Sr₂CuCoN₂ (space group #47)
functional: DFT-r2SCAN
remark: without scattering by electrons or spins
lattice contribution to the thermal conductivity along a at 300 K (Boltzmann transport, r2SCAN functional): 32.66 W/(m·K)
r2SCAN lattice thermal conductivity κ_L in the b direction at 300 K from the phonon Boltzmann equation: 22.28 W/(m·K)
lattice contribution to the c-axis thermal conductivity at 300 K from Boltzmann transport theory at the r2SCAN level: 5.90 W/(m·K)
isotropic average of the lattice thermal conductivity tensor at 300 K without isotopic disorder (phonon Boltzmann equation, r2SCAN meta-GGA): 20.65 W/(m·K)
maximum directional lattice thermal conductivity at 300 K from the Boltzmann transport equation with r2SCAN: 32.66 W/(m·K)

cubic holmium pyrogermanate
functional: DFT-r2SCAN
lattice contribution to the thermal conductivity along a at 300 K (Boltzmann transport, r2SCAN functional): 5.75 W/(m·K)
r2SCAN lattice thermal conductivity κ_L in the b direction at 300 K from the phonon Boltzmann equation: 5.75 W/(m·K)
lattice contribution to the c-axis thermal conductivity at 300 K from Boltzmann transport theory at the r2SCAN level: 5.75 W/(m·K)
phonon mean free path at 50% cumulative lattice thermal conductivity at 300 K (BTE, r2SCAN): 51.9 nm
isotropic average of the lattice thermal conductivity tensor at 300 K without isotopic disorder (phonon Boltzmann equation, r2SCAN meta-GGA): 5.77 W/(m·K)
four-phonon scattering fraction for heat-carrying modes at 300 K from the Boltzmann transport equation with r2SCAN: 10.0 %